LAK on r²SCAN geometries gives an O atom (bonded to 1 Ga and 2 Zn; 2.69 Å from the defect) at interstitial H (charge -1; as H on metal; nearest metals Zn at 1.6 Å, Zn at 1.7 Å, Zn at 2.5 Å, Zn at 2.9 Å and Zn at 3.1 Å) in amorphous InGaZnO4 with a low mass density of 5.53 g cm⁻³ (remark: such values missed their lab check; a learned potential made the glass; usually not the lowest form at this charge; includes a lasting rearrangement of the glass; the sign means little, as η is near 1) a ¹⁷O NMR quadrupolar coupling parameter C_Q of -4.29 MHz. DFT-PBEsol gives the band of the antisymmetric deformation of CH3 bonded to C (mixed with the antisymmetric deformation of CH3 bonded to N; scissor of CH2 bonded to C and N; 7 modes per cell) at the reacting site after the step N-H* + Hf(NEtMe)4 → N-Hf(NEtMe)3* + HNEtMe on (0001) face of beta-Si3N4 carrying 6.0 NH2 sites and 6.0 NH sites per nm² (1.5 nm² cell) (remark: such values missed their lab check in r2SCAN+rVV10; the product may have lower forms) a harmonic vibrational frequency (intensity-weighted average) of 1412 cm-1. DFT-HSE06 predicts that Ir(In) in zinc blende InP (net spin 2 μB at charge 0 and 3 μB at charge -1) (remark: the spin is unsure; from an extrapolated curve; such barriers missed their lab check, and real ones can be far lower) has a classical thermal barrier for hole capture from the 1D configuration-coordinate model, starting charge state -1 of 1.15 eV. r²SCAN+rVV10 predicts that the band of the Ru-C stretch of CH bonded to two C and Ru (mixed with the Ru-N stretch of NH bonded to C and Ru; the lower in wavenumber of 2 such; one mode per cell) at the reacting site after the step aniline → NHPh* + H* (aniline dissociates at a bond to H) on pristine Ru(0001) (1.0 nm² cell) (remark: not checked against measurements; the product may have lower forms) has an IR intensity per cell with the field normal to the surface of 2.4 km/mol. r²SCAN + spin-orbit coupling gives Rh2Si (Pnma) (r2SCAN structure, axes b < a < c) a mean Fermi velocity vF of 2.63 ×10⁵ m/s. optB88-vdW//rev-vdW-DF2 predicts that SiCl2 on Si-precovered (8.8 nm⁻²), Si-terminated C54-TiSi2(111) (1.36 nm² cell) (remark: the same calculation in rev-vdW-DF2 missed its lab check on clean surfaces) has an adsorbate binding energy (negative = attractive) of -1.83 eV and a shift in adsorption energy vs. the clean surface (positive if weaker) of 0.08 eV. r²SCAN+rVV10 predicts that an O vacancy near the interface of amorphous HfO2 on monolayer MoS2 (1.1 Å into the amorphous HfO2 from interface 1, total charge +1, reaction: H in the O vacancy → the vacancy + H on a nearby anion) (remark: one path at one site in one model; may include a change elsewhere in the stack; the end is hardly a minimum; not checked against measurements) has a reverse activation energy of 0.01 eV and a ΔE = E_final − E_initial of 0.93 eV. PBEsol + Boltzmann transport with a constant mean free path predicts that MgIr3Si7 (R-3c) (r2SCAN structure) (remark: not checked against measurements) has an orbital MR (B ⊥ I, Bλ = 100 T nm, three-axis average) of 1.7 %, an orbital MR (B ⊥ I, Bλ = 1000 T nm, three-axis average) of 28 %, an orbital magnetoresistance with field parallel to current (average of three axes, B times mean free path = 100 T nm) of 0.89 % and an orbital magnetoresistance with field parallel to current (average of three axes, B times mean free path = 1000 T nm) of 13 %. r²SCAN-D4/SMD//B3LYP-D4 predicts that H3PO4-induced splitting of Ga(OH)2(H2O)-PH2 (GaP model cluster) at its Ga–P bond under aqueous conditions (3 further explicit waters, etchant at 1 mol/L, a path on which the metal first binds the new group) (remark: this method missed its lab check; in ωB97M-V/SMD it lies below a neighboring minimum, so is no barrier from that side; includes the metal's uptake of water; the metal may hold too few waters) has a Gibbs free energy change from the isolated reactants to transition state 3 (gallium–phosphorus bond scission) at 25 °C of -31.9 kJ mol⁻¹. ωB97M-V//r²SCAN+rVV10 predicts that benzotriazole adsorbed on α-cristobalite SiO2(101) with 4.9 single silanols per nm² (coverage 0.61 per nm², intact) (remark: the same calculation in r2SCAN+rVV10 missed its lab check) has an electronic adsorption energy ΔE_ads, exothermic negative of -1.08 eV. HSE06-D3(BJ)//r²SCAN+rVV10 with a ωB97M-V cluster correction predicts that the reaction SiH2Cl2(g) → SiHCl2* + H* (dissociative adsorption) at two bonded surface atoms (bare Ge and bare Ge) on H-terminated Ge(110) except at the reaction site (1.36 nm² cell) (remark: r2SCAN+rVV10 missed its lab check on barriers) has an activation energy with respect to the adsorbed reactant of 0.96 eV, a ΔETS with reactants at infinite separation as reference of 0.47 eV, a reverse activation energy of 2.34 eV and a max(Ej − Ei) over all states i and later states j of the reaction path of 0.96 eV. DFT-r2SCAN predicts that a Ga atom (bonded to 4 O; 2.98 Å from the defect) at interstitial H (charge -1; as a hydroxyl; nearest metals Zn at 2.4 Å, In at 2.7 Å, Ga at 2.7 Å, Zn at 2.7 Å and In at 2.8 Å) in a-InGaZnO (In:Ga:Zn = 1:3:2) (remark: such values missed their lab check; a learned potential made the glass; metals trap two of the electrons, and in HSE06 such forms are almost never as stable as charge +1; includes a lasting rearrangement of the glass) has a ⁷¹Ga quadrupole coupling constant (C_Q) of -11.6 MHz and an asymmetry parameter η of the electric field gradient tensor of 0.61. PBEsol + Landauer transport gives the Cu(111)/NiSi(010) interface (fcc/MnP structure) (listed from the bottom up, matched at 16:3 surface cells, strained by up to 2.4%, each crystal's close-packed rows turned from the last one's by 9°) (remark: the same calculation in r2SCAN missed its lab check on sharp joins of pure metals; an idealized interface) a resistance–area product (RA) of 0.759 fΩ m², a mean probability of electron backscattering into the lower Cu for incidence from that side of 56.2 %, a mean backscattering probability for electrons from the upper NiSi of 17.9 % and a Landauer conductance per unit cross-sectional area of 0.4884 ×10¹⁵ S/m². r²SCAN+rVV10//rev-vdW-DF2 predicts that an adlayer of atomic Ir on Si-terminated IrSi(011) (axes b < a < c) (1.57 nm² cell) (remark: not checked against measurements) has an E_f per adsorbate at 0.6 nm⁻² (average, referenced to bulk Ir) of 1.33 eV, an E_f per adsorbate at 17.8 nm⁻² (average, referenced to bulk Ir) of 0.53 eV and an E_f per adsorbate at 19.1 nm⁻² (average, referenced to bulk Ir) of 0.55 eV. DFT-HSE06 predicts that a substitutional nitrogen impurity (N_O) in amorphous In-Ga-Zn-O of composition In:Ga:Zn = 1:1:2 (mean over 3 sites with 2 In + 2 Zn around the replaced O) (remark: a learned potential made the glass; not checked against measurements, and a related check on crystals missed; the RPA puts such levels lower in energy) has a (−/+) transition level below the conduction band of 0.91 eV. DFT-r2SCAN predicts that an O atom (bonded to 1 Ga and 2 Zn; 2.93 Å from the defect) at interstitial H (charge -1; as a hydroxyl; nearest metals Zn at 2.5 Å, Zn at 2.5 Å, Zn at 2.6 Å, Zn at 2.6 Å and Zn at 3.1 Å) in amorphous Ga-Zn oxide (Ga:Zn = 1:5) (remark: such values missed their lab check; a learned potential made the glass; metals trap two of the electrons, and in HSE06 such forms are almost never as stable as charge +1; includes a lasting rearrangement of the glass; the sign means little, as η is near 1) has a ¹⁷O NMR quadrupolar coupling parameter C_Q of -3.79 MHz and an asymmetry parameter η of the electric field gradient tensor of 0.93. ωB97M-V//ωB97X-D3(BJ) predicts that the gas-phase ion-pair formation e⁻ + MoCl4(OMe) → MoCl3(OMe)⁺ + Cl⁻ + e⁻ (remark: not checked against measurements) has a minimum energy thermochemically required for the reaction at 0 K of 6.85 eV. r²SCAN+rVV10//rev-vdW-DF2 gives orthorhombic WO2 (Pnma) (remark: not checked against measurements) a heat of formation at 298 K from solid tungsten and O2 gas at 1 bar, with harmonic phonons of -2.134 eV atom⁻¹. PBE0-D3(BJ) predicts that the gas-phase reaction NiHBr → Ni + HBr has a magnitude of the imaginary frequency at the transition state of 302 cm-1, a transition-state Ni-H bond length (bond being broken) of 1.707 angstrom, a transition-state Ni-Br bond length (bond being broken) of 2.936 angstrom and a TS Br-H bond distance (bond being made) of 1.547 angstrom. RPBE//r²SCAN+rVV10 gives the reaction HBr(g) → Br(surface) + 1/2 H2(g) on Br/Ir(111) with 5.2 Br atoms nm⁻² adsorbed on the originally clean surface (0.76 nm² cell) (remark: r2SCAN+rVV10 missed its lab check) a mean energy of reaction for building up this coverage from zero of -0.65 eV. transition-state theory on rev-vdW-DF2//r²SCAN+rVV10 gives the reaction H* + H* → H2(g) (recombinative desorption) at neighbouring atoms of two dimers in one row (Si-H and Si-H) on otherwise clean Si(001)-2×1 (2.36 nm² cell) (remark: r2SCAN+rVV10 missed its lab check on barriers; a bare dimer is flat rather than buckled in some state; the reference surface relaxed to a lower form) a log10(k/s⁻¹) at 400 °C of -0.7, a log10(k/s⁻¹) at 600 °C of 2.7, a log10(k/s⁻¹) at 800 °C of 4.8 and a log10(k/s⁻¹) at 1000 °C of 6.3. PBE0-D3(BJ)//ωB97X-D3(BJ) gives dissociative electron attachment to gas-phase BrF5 yielding F⁻ and BrF4 (remark: not checked against measurements) a minimum energy thermochemically required for the reaction at 0 K of -0.96 eV. binary-encounter-Bethe (BEB) theory on Hartree-Fock orbitals with an ωB97M-V threshold predicts that gaseous Si(OMe)3(OEt) (name: ethoxytrimethoxysilane) (remark: not checked against measurements) has an electron-impact total ionization cross section (TICS) at 100 eV of 21.2 Å², an electron-impact total ionization cross section (TICS) at 200 eV of 17.6 Å², an electron-impact total ionization cross section (TICS) at 500 eV of 10.7 Å² and an electron-impact total ionization cross section (TICS) at 1000 eV of 6.54 Å². RPBE on r²SCAN geometries gives Co(i) in Ti3SiC2 (P63/mmc) (remark: not checked against measurements) a heat of solution of Co from bulk cobalt of 0.48 eV. r²SCAN+rVV10 gives a single titanium adatom on the clean tantalum-terminated (0001) surface of θ-TaN (remark: this method missed its lab check on metal adatoms; the program warned about an electronic state; the slab's magnetism may be an artefact) an adatom binding energy relative to the free atom (negative = bound) of -5.230 eV. ωB97M-V/SMD//B3LYP-D4 predicts that the aqueous cleavage of the Si-N bond of Si(NH2)2F-NHSiH3 (a cluster model of silicon nitride) by HO2⁻ (keeping its O-O bond) (3 further explicit waters, etchant at 1 mol/L, associative path) (remark: this method missed its lab check) has an electronic energy change on forming the reactant complex from the isolated reactants of -43.9 kJ mol⁻¹, an electronic energy of the Si–O bond-forming first transition state with respect to the separated reactants of -32.8 kJ mol⁻¹, a ΔE_elec of the first intermediate (adduct) vs. separated reactants of -86.5 kJ mol⁻¹, an electronic energy of TS2 (H transfer) relative to the separated reactants of -43.8 kJ mol⁻¹, an electronic energy of the second reaction intermediate (adduct) measured from the reactants at infinite separation of -46.7 kJ mol⁻¹ and a relative electronic energy of TS3 (Si-N scission, separated reactants set to zero) of -29.9 kJ mol⁻¹. PBEsol on HSE06 geometries predicts that the (V(Al) + H(i)) complex in alpha-Al2O3 (charge -1, spin 1/2, about C1 symmetry, nucleus: Al with 6 O at 1.85 to 1.97 Å, 3.99 Å from the atom with the most spin) (remark: the isotropic part lacks core polarization) has a ²⁷Al Fermi contact coupling A_iso of 4.14 MHz and an axial part b of the aluminum-27 hyperfine interaction (A∥ = A_iso + 2b) of 1.93 MHz. PBE0-D3(BJ)//ωB97X-D3(BJ) gives the gas-phase dissociation SnMe2F → SnMe2 + F (remark: not checked against measurements) a bond dissociation energy (BDE) at 0 K of 4.00 eV. r²SCAN + T-matrix and Boltzmann transport predicts that Mg(B) in zinc blende BP (F-43m) (charge -1, no free-carrier scattering) (remark: this method missed its lab check on dopants that give free carriers) has a number density of defects degrading the 300 K lattice thermal conductivity by 10% of 1.8e+18 per cm³ and a number density of defects degrading the 300 K lattice thermal conductivity by 50% of 3.8e+19 per cm³. HISS predicts that H_i near the m-HfO2(001)/a-SiO2 interface (0.6 Å into the monoclinic HfO2 from interface 2, bonded to 1 O at charge +2, bonded to 1 Hf + 1 Si at charge -1, Fermi level at the VBM of monoclinic HfO2, against H2 molecules) (remark: one site in one model; its depth differs with its charge; not checked against measurements) has a defect formation energy in charge state +1 of -3.57 eV and a defect formation energy in charge state -1 of 6.12 eV. DFT-r2SCAN gives a vacancy of Si in 4H-SiC (P63mc) (in its lowest form at each charge) (remark: the spin is unsure; not checked against measurements) a lowest eigenvalue of the elastic dipole tensor in charge state 0 (positive for lattice expansion) of 2.9 eV, a second-largest principal component of the elastic dipole tensor for charge state 0 (positive if the defect expands the lattice) of 5.3 eV and a maximum eigenvalue of the elastic dipole tensor Pij for q = 0 (positive = expansive) of 6.1 eV. LAK on r²SCAN geometries predicts that an O atom (bonded to 4 In; 2.58 Å from the defect) at interstitial H (charge -1; as H on metal; nearest metals In at 1.9 Å, In at 2.0 Å, Ga at 2.8 Å, In at 3.0 Å and In at 3.1 Å) in amorphous In-Ga-Zn oxide (In:Ga:Zn = 4:1:1) (remark: such values missed their lab check; a learned potential made the glass; usually not the lowest form at this charge) has a ¹⁷O NMR quadrupolar coupling parameter C_Q of 1.53 MHz.